[G₀W₀@r2SCAN] tetragonal KBaZn4As4 in P4/mmm, tetragonal: G0W0/r2SCAN relative band narrowing at EF = -4 %, occupied band width W_occ (G0W0 starting from r²SCAN) = 5.26 eV, G_0W_0(r²SCAN) QP spectral weight Z at the Fermi energy = 0.671
[G₀W₀@r2SCAN] rhombohedral TlHfSe2 in R-3m, rhombohedral: G0W0/r2SCAN relative band narrowing at EF = -1 %, occupied band width W_occ (G0W0 starting from r²SCAN) = 0.87 eV, G_0W_0(r²SCAN) QP spectral weight Z at the Fermi energy = 0.689
[G₀W₀@r2SCAN] rhombohedral BiSn3Te4 in R-3m, rhombohedral: G0W0/r2SCAN relative band narrowing at EF = -2 %, occupied band width W_occ (G0W0 starting from r²SCAN) = 8.60 eV, G_0W_0(r²SCAN) QP spectral weight Z at the Fermi energy = 0.749
[G₀W₀@r2SCAN] monoclinic Ba3Ge2N2 in P21/m, monoclinic: G0W0/r2SCAN relative band narrowing at EF = -4 %, occupied band width W_occ (G0W0 starting from r²SCAN) = 3.77 eV, G_0W_0(r²SCAN) QP spectral weight Z at the Fermi energy = 0.65